ordered Mg0.5Zn0.5O [P-6m2], N-on-O substitution (next to 3 Mg and 2 Zn), 12.5% N / DFT (PBE) / net spin moment of the cell 0.926 μB / largest spin moment on one atom 0.465 μB
aluminium monoxycarbide (Al2CO) [P-6m2], P-on-C substitution, 1 in 8 / DFT (PBEsol) (remark: doubtful: the cell isn't fully relaxed) / net spin moment of the cell 0.710 μB / largest spin moment on one atom 0.046 μB
FePI [Pmn21], neutral P monovacancy, 24-atom cell / optB88-vdW (remark: doubtful: the moment doesn't fit the electron count, so bands are partly filled on this k-mesh) / net spin moment of the cell 0.853 μB / largest spin moment on one atom 0.332 μB
Ni-Cu-Sn compound Ni3Cu3Sn2 [P-6m2], Co-on-Cu substitution, 11.1% Co / DFT (PBEsol) (remark: doubtful) / net spin moment of the cell 0.144 μB / largest spin moment on one atom 0.113 μB
gallium aluminum arsenide (Ga2AlAs3) [Cm], neutral As monovacancy (next to 1 Al and 3 Ga), 30-atom cell / r2SCAN+D3(BJ) (remark: doubtful: the moment doesn't fit the electron count, so bands are partly filled on this k-mesh) / net spin moment of the cell 0.750 μB / largest spin moment on one atom 0.123 μB
ordered Hg0.25Zn0.75Se0.5Te0.5 [Pmm2], neutral Zn monovacancy (site 3 of 3), 32-atom cell / DFT (PBEsol) / net spin moment of the cell 0.004 μB / largest spin moment on one atom 0.000 μB
cesium chromium sulfide (CsCrS2) [R-3m], Sb-on-S substitution, 1 in 14 / r2SCAN+rVV10 / net spin moment of the cell 20 μB / largest spin moment on one atom 2.895 μB
Al6P2AsSb3 [Pmm2], Ru-on-Al substitution (site 5 of 6), 1 in 24 / DFT (PBEsol) (remark: doubtful) / net spin moment of the cell 0.995 μB
scandium zinc indium oxide (ScZnInO4) [R3m], neutral In monovacancy, 28-atom cell / DFT (r2SCAN) / net spin moment of the cell 3.001 μB / largest spin moment on one atom 0.535 μB
Ga3Al4PAs6 [Cm], neutral As-on-Al antisite (site 1 of 4), 42-atom cell / BLYP / net spin moment of the cell 0.043 μB / largest spin moment on one atom 0.008 μB
cesium platinum carbide (Cs2PtC2) [P-3m1], Cu-on-Pt substitution, 1 in 6 / DFT (PBE) (remark: doubtful: the moment doesn't fit the electron count, so bands are partly filled on this k-mesh) / net spin moment of the cell 0.778 μB / largest spin moment on one atom 0.217 μB
hafnium tungsten oxide (HfWO5) [C2], neutral O monovacancy (next to 2 W), 28-atom cell / DFT (r2SCAN) / net spin moment of the cell 2 μB / largest spin moment on one atom 0.682 μB